First-principles data

[DFT (r2SCAN)] Sc2InS4 [No. 227]: hyperbolic window width ΔE = 0.00 eV, chroma C* = 15, L* colour parameter = 45, a* (CIE 1976 L*a*b*) = 1, CIELAB b* = -15, lowest principal plasma energy = 2.53 eV
[DFT (r2SCAN)] RuIr3O8 [No. 71]: hyperbolic window width ΔE = 0.00 eV, chroma C* = 22, L* colour parameter = 52, a* (CIE 1976 L*a*b*) = 21, CIELAB b* = 8, lowest principal plasma energy = 2.59 eV